Simulation summary

Co at the (11-22)[1-100] symmetric tilt grain boundary of hcp Ru (one solute atom per 0.95 nm²) was studied in DFT (PBEsol) (remark: only its sign in r2SCAN was checked against measurements), where its Rice-Wang change in the work of separation per solute atom (negative if embrittling) (solute at its most stable site on either fracture surface) equals -0.28 eV. Within PBE0-D3(BJ)/SMD//B3LYP-D4, the aqueous cleavage of the B-O bond of B(OH)F-OSi(OH)3 (a cluster model of borosilicate glass) by HF2⁻ (3 further explicit waters, etchant at 1 mol/L, associative path) (remark: this method missed its lab check) is found to have a Gibbs energy of the reactant complex relative to the separated reactants (25 °C) of 1.7 kJ/mol, a Gibbs energy of the first transition state relative to the separated reactants (B-F forms, 25 °C) of 25.4 kJ/mol, a Gibbs energy of the intermediate relative to the separated reactants (adduct, 25 °C) of -26.5 kJ/mol, a Gibbs energy of the second transition state relative to the separated reactants (B-O breaks and 2 H transfers, 25 °C) of 32.2 kJ/mol and a Gibbs energy of the product complex relative to the separated reactants (25 °C) of -43.5 kJ/mol. Within rev-vdW-DF2, the reaction Ni(iPr-dad)* → Ni(CH3CH(CH3)NCHCHNC(CH3)CH3)* + H* on Ni/Si-terminated NiSi(111) (iPr-dad: 1,4-diisopropyl-1,4-diazabutadiene) (remark: this method puts whole depositions too far uphill) is found to have a reaction energy (each species adsorbed separately) of -0.05 eV. GeH4 on an initially clean (100) surface of MgO (coverage 0.71 per nm², intact) was studied in ωB97M-V//r²SCAN+rVV10 (remark: not checked against measurements), where its adsorption energy (negative if bound) equals -0.32 eV. monoclinic (P21/c) HfO2 with La on 3.12% and Gd on 3.12% of cation sites and compensating vacancies on 1.56% of O sites (stress-free, one quasi-random Hf30LaGdO63 cell) was studied in r²SCAN+rVV10 (remark: not checked against measurements; 4f levels left out), where its computed band gap (counting any defect levels) equals 4.0 eV. Within harmonic transition-state theory on optB88-vdW//rev-vdW-DF2, the reaction CH3CH(CH3)NCCH2* → CH3C(CH3)NCCH2* + H* on Si-terminated NiSi2(111) (remark: the same calculation in rev-vdW-DF2 missed its lab check on barriers) is found to have a log10 of the forward rate constant in s⁻¹ (200 °C) of 4.5, a log10 of the forward rate constant in s⁻¹ (300 °C) of 6.0, a log10 of the forward rate constant in s⁻¹ (400 °C) of 7.0, a log10 of the backward rate constant in s⁻¹ (300 °C, per site at unit coverages) of 8.5 and a log10 of the reaction probability per collision from the gas (300 °C) of 0.0. Within r²SCAN + harmonic transition-state theory, near-interfacial V_O in an amorphous HfO2/InGaZnO4 bilayer, both layers amorphous (2.4 Å into the amorphous InGaZnO4 from interface 1, total charge +1, reaction: H in the O vacancy → the vacancy + H on a nearby anion) (remark: one path at one site in one model; only H's modes are counted; no tunnelling; not checked against measurements) is found to have a kinetic isotope effect on the forward rate, hydrogen over deuterium (at 125 °C) of 1.8 and a kinetic isotope effect on the forward rate, hydrogen over deuterium (at 400 °C) of 1.6. Within HSE06-D3(BJ)//r²SCAN+rVV10, the etch reaction BaF2(s) + 2 Hacac(g) → Ba(acac)2(g) + 2 HF(g) of bulk BaF2 [Fm-3m] (remark: only r2SCAN+rVV10 has a lab check's verdict) is found to have an overall reaction energy per atom removed of 3.45 eV. Within ωB97X-D3(BJ), gaseous AlH2(SMe)⁺ (doublet, cation of: dihydrido(methanethiolato)aluminium) is found to have a zero-point energy of 1.402 eV, a lowest harmonic wavenumber of 31 cm-1 and a highest harmonic wavenumber of 3193 cm-1. Within ωB97X-D3(BJ), the reactant complex of the gas-phase protolysis ZrF4 + N2H4 → Zr(NH2NH)F3 + HF (singlet) is found to have an entropy at 298 K and 1 bar relative to the separated reactants of -139.2 J/(mol K) and a total Hirshfeld charge on the first reactant's atoms of -0.24 e. An O atom (bonded to 2 Ga and 2 Zn; 3.04 Å from the defect) at an O vacancy (charge 0; the missing O was bonded to 2 Ga and 2 Zn; nearest metals Ga at 1.6 Å, Ga at 1.7 Å, Zn at 2.6 Å, Zn at 2.8 Å and Zn at 3.3 Å) in a-GaZnO (Ga:Zn = 1:2) was studied in DFT (r2SCAN) (remark: such values missed their lab check; a learned potential made the glass; includes a lasting rearrangement of the glass), where its quadrupole coupling C_Q of ¹⁷O equals -2.64 MHz and its field-gradient asymmetry η equals 0.63. Within r²SCAN+rVV10 with HSE06 band edges, the Cu interstitial in 3R-InSe (in the growth that favours it most, with chemical potentials relative to the elements of 0 eV for Cu) (remark: a lower state may be missing; not checked against measurements) is found to have a formation energy with Fermi level at valence band top (charge +1) of 0.41 eV, a formation energy with Fermi level at valence band top (charge -1) of 2.99 eV and a formation energy with Fermi level in mid gap of 0.99 eV. An Ag-for-Cu substitution in CuAl2 [I4/mcm, #140] was studied in DFT (r2SCAN), where its Bader charge of Ag equals -2.22 e, its magnetic moment of Ag equals 0.0 μB, its relaxation volume equals 9.0 Å³, its shortest Ag-Cu distance equals 2.47 Å and its shortest Ag-Al distance equals 2.64 Å. A H-for-N substitution in wurtzite GaN [P63mc, #186] was studied in hybrid DFT (HSE06), where its highest stable charge equals 2 e and its lowest stable charge equals 0.00 e. Within r²SCAN+rVV10, Ba-doped antipolar orthorhombic Pbca HfO2 with 3.12% Ba on the cation sites and 1.56% charge-compensating O vacancies on the O sites (clamped to the polar phase's (111) plane at +1% biaxial strain, in its own lowest orientation, one quasi-random Hf31BaO63 cell) is found to have a mean Bader charge of Ba of 1.54 e, a mean Bader charge of Hf of 2.73 e and a mean Bader charge of O of -1.37 e. Within DFT (r2SCAN), a Mn-vacancy complex in bcc Mo (in the lowest form on its migration path) (remark: a rival form or path lies close; the same calculation in PBEsol missed its lab check) is found to have a relaxation volume of -7.1 Å³. Within LAK + Boltzmann transport with a constant mean free path, YZnGe [P63/mmc, #194] (r2SCAN structure) (remark: not checked against measurements) is found to have a transverse orbital magnetoresistance Δρ/ρ (averaged over three axes, with field times mean free path at 100 T nm) of 1.5 %, a transverse orbital magnetoresistance Δρ/ρ (averaged over three axes, with field times mean free path at 1000 T nm) of 44 %, a longitudinal orbital magnetoresistance Δρ/ρ (averaged over three axes, with field times mean free path at 100 T nm) of 0.23 % and a longitudinal orbital magnetoresistance Δρ/ρ (averaged over three axes, with field times mean free path at 1000 T nm) of 3.7 %. An In atom (bonded to 6 O; 2.81 Å from the defect) at an O vacancy holding two H (charge +2; as one H on metal and a hydroxyl; the missing O was bonded to 1 In, 1 Ga and 1 Zn; nearest metals Ga at 1.8 Å, In at 2.4 Å, Zn at 2.5 Å, Zn at 3.0 Å and Ga at 3.6 Å) in am-InGaZnO4 was studied in HSE06 on r²SCAN geometries (remark: such values missed their lab check, which had only other elements; a learned potential made the glass), where its quadrupole coupling C_Q of ¹¹⁵In equals -139 MHz. the interface between two C40 TaSi2(0001) slabs with 6.7 interfacial Cl atoms per nm² (listed from the bottom up, close-packed rows parallel) was studied in r²SCAN + Landauer transport (remark: this method missed its lab check on sharp joins of pure metals; an idealized interface), where its specific resistance equals 10.2 fΩ m², its mean electron reflection probability equals 77.6 % and its Landauer conductance per area equals 0.07636 ×10¹⁵ S/m². Within RPBE//rev-vdW-DF2, CdI2-type CoBr2 (remark: not checked against measurements; open d shells are described poorly without a U) is found to have a harmonic free energy of formation at 200 °C (from solid Co and Br2 gas at 1 bar) of -0.067 eV/atom, a harmonic free energy of formation at 300 °C (from solid Co and Br2 gas at 1 bar) of -0.018 eV/atom and a harmonic free energy of formation at 400 °C (from solid Co and Br2 gas at 1 bar) of 0.030 eV/atom. a wurtzite-type Al0.67Sc0.33N(0001) capacitor with Si-terminated CoSi2(111) electrodes at zero bias (8 cation planes thick, ordered alloy with zigzag chains of the rarer cation, fluorite-type CoSi2 strained to fit the film, abrupt single-domain model) was studied in PBEsol with a finer k-mesh on r²SCAN+rVV10 geometries (remark: the same calculation in HSE06 missed its lab check; an electrode reconstructed), where its electron barrier (interface that the polarization points away from) equals 0.70 eV, its electron barrier (interface that the polarization points toward) equals 0.86 eV, its hole barrier (interface that the polarization points away from) equals 2.13 eV and its hole barrier (interface that the polarization points toward) equals 1.97 eV. An O atom (neighbours Ga at 1.88 Å (which has 4 O), Ga at 2.08 Å (5 O), In at 2.22 Å (5 O), In at 2.35 Å (6 O); 2.41 Å from the defect) at an O vacancy (charge +1; the missing O was bonded to 1 In and 2 Ga; nearest metals Ga at 1.5 Å, Ga at 1.9 Å, In at 2.4 Å, Ga at 3.5 Å and Ga at 3.5 Å) in a-InGaO (In:Ga = 1:2) was studied in DFT (r2SCAN) (remark: not checked against measurements; a learned potential made the glass; this form is never the stable one in HSE06), where its isotropic ¹⁷O hyperfine coupling equals -40.7 MHz, its principal ¹⁷O hyperfine value (smallest in size) equals -28.0 MHz, its principal ¹⁷O hyperfine value (middle in size) equals -28.3 MHz and its principal ¹⁷O hyperfine value (largest in size) equals -65.8 MHz. Within r²SCAN molecular dynamics, one impact of a neutral 8 eV He atom on bare W(100) (incident along the normal, on a line that passes 1.65 Å from W at the top and 1.80 Å from W at the top, slab at 0 K, depths below the host's highest atom, negative above it) (remark: one trajectory, not a mean) is found to have a distance from the projectile to its nearest atom (at 22.4 fs) of 1.40 Å, a distance from the projectile to its nearest atom (at 28.7 fs) of 1.86 Å, a distance from the projectile to its nearest atom (at 33 fs) of 2.09 Å, a distance from the projectile to its nearest atom (at 36.7 fs) of 2.37 Å, a distance from the projectile to its nearest atom (at 43.8 fs) of 3.03 Å and a distance from the projectile to its nearest atom (at 47.3 fs) of 3.49 Å. Within HSE06 (partly with r²SCAN force constants) + T-matrix and Boltzmann transport, an Al-for-C substitution in 3C-SiC [F-43m, #216] (charge +3, 2 unpaired electrons, Al relaxed off the site, like an interstitial beside a vacancy, no free-carrier scattering, 1e20 defects/cm³) (remark: the same calculation in r2SCAN missed its lab check on dopants that give free carriers; leaves out scattering by the defect's spin or reorientation; may not be converged in the phonon mesh; from a small supercell, whose images affect the defect strongly) is found to have a lattice thermal conductivity at 300 K (with only the defect's mass change) of 458 W/(m K). A surface Ir atom (bonded to 9 Ir, and to Cl of the adsorbate; 1.2 Å below the adsorbate-free surface's top heavy atom; one of 2 alike) beside intact adsorbed MoO2Cl2 on Ir(111)-(2×2) with 0.25 ML of O in fcc sites (coverage 0.98 per nm²) was studied in PBEsol ΔSCF on r²SCAN+rVV10 geometries (remark: its lab check passed, but had no case like this; a bond of the surface opens), where its core-level Ir 4f7/2 binding energy (from the Fermi level, calibrated to one measured line) equals 60.48 eV and its core-level Ir 4f7/2 binding-energy shift (relative to the substrate's own line) equals -0.33 eV. monoclinic (P21/c) Hf0.5Zr0.5O2 with Al on 3.12% and Sc on 3.12% of cation sites and compensating vacancies on 1.56% of O sites (stress-free, one quasi-random Hf15Zr15AlScO63 cell) was studied in r²SCAN+rVV10, where its effective coordination number of Sc equals 6.5, its mean bond length of Sc equals 2.152 Å, its effective coordination number of O equals 3.4 and its mean bond length of O equals 2.123 Å. Within HSE06 + Boltzmann transport with a constant mean free path, Ca2Pt2Ge [C2/c, #15] (r2SCAN structure, axes b < c < a) (remark: not checked against measurements) is found to have a transverse orbital magnetoresistance Δρ/ρ (averaged over three axes, with field times mean free path at 100 T nm) of 2.0 %, a transverse orbital magnetoresistance Δρ/ρ (averaged over three axes, with field times mean free path at 1000 T nm) of 55 %, a longitudinal orbital magnetoresistance Δρ/ρ (averaged over three axes, with field times mean free path at 100 T nm) of 1.3 % and a longitudinal orbital magnetoresistance Δρ/ρ (averaged over three axes, with field times mean free path at 1000 T nm) of 32 %. Within HSE06 ΔSCF on r²SCAN+rVV10 geometries, a surface Al atom (bonded to 5 O; 0.4 Å below the surface's top heavy atom; one of 10 alike) of bare (1-102) surface of α-Al2O3 (remark: its calibration, in a metal, may not carry over) is found to have a core-level Al 2p3/2 binding energy (from the vacuum level, calibrated to one measured line) of 79.47 eV. bond cleavage in SiF3CH3* yielding CH3* and SiF3* on a hexagonal MoSi2(10-11) surface terminated by Si atoms was studied in RPBE//rev-vdW-DF2, where its activation barrier from the adsorbed reactant equals 2.39 eV and its energy of the transition state relative to the gas-phase reactant equals 2.48 eV. One triplet O2 molecule in amorphous organosilicate dielectric (SiCOH) with a CH2 bridge fraction of 0.25 (model composition Si32C16O48H32) (at one cell's bottleneck, in a ring of 8 Si, 2 C and 6 O atoms, centred 1.67 Å from the nearest atom of the undisturbed glass, closest contact O to H 2.32 Å, at the transition state) was studied in r²SCAN+rVV10 (remark: the glass is a bond-switching model; the search can miss sites where the gas takes an electron or reacts), where its harmonic wavenumber of the guest with the glass held still (highest mode) equals 1630 cm-1, its harmonic wavenumber of the guest with the glass held still (2nd highest mode) equals 220 cm-1, its harmonic wavenumber of the guest with the glass held still (3rd highest mode) equals 190 cm-1, its harmonic wavenumber of the guest with the glass held still (4th highest mode) equals 110 cm-1 and its harmonic wavenumber of the guest with the glass held still (5th highest mode) equals 100 cm-1. Within r²SCAN-D4//ωB97X-D3(BJ), the gas-phase ligand exchange PtCl2(CO)2 + SiH2Cl2 → PtHCl(CO)2 + SiHCl3 (remark: not checked against measurements) is found to have a reaction enthalpy at 298 K of -66.0 kJ/mol. An As-on-Ga antisite defect in zinc blende GaAs [F-43m, #216] (net spin 0 μB at charge +2 and 1 μB at charge +1) was studied in DD-r²SCAN, where its mass-weighted displacement ΔQ between the charge states (+2/+1) equals 1.79 amu^½ Å and its largest displacement of an atom between the charge states (+2/+1) equals 0.08 Å.